Simulation summary

LiMgSr2 (P4mm, #99)
functional: DFT (PBEsol)
K0: 16 GPa

In4AgAu (P4/mmm, #123)
functional: DFT (r2SCAN)
K0: 61 GPa

Zn2LiNi2Ca (P-3m1, #164)
functional: DFT (PBEsol)
K0: 67 GPa

CoMo3 (Pm-3n, #223)
functional: EAM (force field)
K0: 204 GPa

Ca3MgC4N8 (R-3m)
functional: DFT (PBEsol)
K0: 80 GPa

ordered Sn0.25Ge0.5Si0.25Te2 (P-4, #81)
functional: DFT (r2SCAN)
remark: doubtful: it relaxed to a cell whose proportions differ from the given one's by over 8%
K0: 14 GPa

SnBa2S3 (P-3m1, #164)
functional: DFT (PBEsol)
K0: 51 GPa

PtHfSi (P-62m, #189)
functional: PET-OMAD-S (machine-learned potential)
K0: 182 GPa

GaRu2W (P4/mmm, #123)
functional: PET-OMat-S (machine-learned potential)
K0: 249 GPa

Mg3SrSi2 (Pn-3m, #224)
functional: DFT (PBEsol)
K0: 44 GPa

Zr3PtCu2Al3 (P-62m)
functional: MACE-MPA-0 (machine-learned potential)
K0: 115 GPa

InGa2Al3As4BiSb (Cm, #8)
functional: MACE-MPA-0 (machine-learned potential)
K0: 52 GPa